Calculated properties

1. a-InGaZnO₄ at a low density of 5.53 g/cm³, Ga atom (bonded to 5 O; 2.97 Å from the defect) at interstitial H (charge -1; as a hydroxyl; nearest metals Zn at 2.3 Å, Zn at 2.4 Å, Ga at 3.0 Å, In at 3.0 Å and Zn at 3.0 Å): r2SCAN (remark: such values missed their lab check; a learned potential made the glass; metals trap two of the electrons, and in HSE06 such forms are almost never as stable as charge +1; includes a lasting rearrangement of the glass) ⁷¹Ga quadrupole coupling C_Q (eQV_zz/h) -17.6 MHz, ηQ 0.55
2. Σ25 (430)[001] symmetric tilt grain boundary in fluorite NiSi2: r2SCAN (remark: not checked against measurements; the work of separation may be too high; may not be converged; the cut leaves faces that lie above the crystal's plain ones; may depend on the cell's size) separation work 1.84 J/m2
3. CH₃NC(CH₃)NC* + O* → CH₂NC(CH₃)NC* + OH* step on the (101̄5) surface of Ru: RPBE//rev-vdW-DF2 (remark: not checked against measurements) reaction energy E_rxn, non-interacting separate adsorbates 0.20 eV
4. a free-standing (111) film of 5 cation layers cut from polar orthorhombic (Pca21) Hf0.5Zr0.5O2, polar axis c, Hf and Zr in alternate planes, at -3% biaxial strain, bare, faces named by its polarization as cut: r2SCAN+rVV10 (remark: not checked against measurements; the film left that phase as it relaxed, and what it became depends on the search) layer-averaged bond length for cation layer 1 (layer 1 at the positive polar face) 2.158 Å, layer-averaged bond length for cation layer 2 (layer 1 at the positive polar face) 2.150 Å, layer-averaged bond length for cation layer 3 (layer 1 at the positive polar face) 2.147 Å, layer-averaged bond length for cation layer 4 (layer 1 at the positive polar face) 2.144 Å, layer-averaged bond length for cation layer 5 (layer 1 at the positive polar face) 2.151 Å
5. the gas-phase reaction AlH2Et → AlH3 + C2H4: r2SCAN-D4//PBE0-D3(BJ) (remark: the same calculation in ωB97M-V missed its lab check; the saddle lies below the separated products) one-step enthalpy of the transition state relative to the reactants at 298 K 99.2 kJ mol⁻¹
6. gaseous BiBr, name: bismuth monobromide: binary-encounter-Bethe (BEB) theory on Hartree-Fock orbitals with an ωB97M-V threshold (remark: not checked against measurements) Maxwellian-averaged ionization rate coefficient at an electron temperature of 2 eV 8.8e-16 m³/s, Maxwellian-averaged ionization rate coefficient at an electron temperature of 3 eV 5.1e-15 m³/s, Maxwellian-averaged ionization rate coefficient at an electron temperature of 5 eV 2.4e-14 m³/s, Maxwellian-averaged ionization rate coefficient at an electron temperature of 10 eV 9.4e-14 m³/s
7. reaction AlH2(iPr-amd)* → AlH2* + iPr-amd* on Cu(111), iPr-amd: N,N'-diisopropylacetamidinate: RPBE//rev-vdW-DF2 (remark: this method puts whole depositions too far uphill) reaction energy E_rxn, non-interacting separate adsorbates 2.01 eV
8. fcc Ir(100) roughened by 0.25 monolayer of its own atoms on random lattice sites, mean of 2 samples, 118 Å² surface cell: PBEsol with spin–orbit coupling + Boltzmann transport (remark: the same calculation in r2SCAN missed its lab check) diffusivity of surface scattering, 1 - p (0 if perfectly specular) 0.729, dρ/d(1/t) per surface in the thick-film limit 5.60 μΩ cm nm